Calculated properties

[r²SCAN] sodium indium gallium oxide Na3In2GaO6 (P-31m): cell volume per atom = 11.9 Å3/atom
[LDA] ordered Sn0.875Ge0.125 (I-42m): density of states N(E) averaged over approximately EF ± 0.2 eV = 0.494 states/eV per atom
[HSE] Mg2GeO4 (Imma), on the lattice of Mg2SiO4: calculated Eg (direct) = 5.364 eV [experimental value: Mg2GeO4 (spinel, Fd-3m): optical gap 5.1 eV (film, spectroscopic ellipsometry)]
[HSE06+D3(BJ)] TiSn2S5Se (P3m1): calculated Eg = 0.73 eV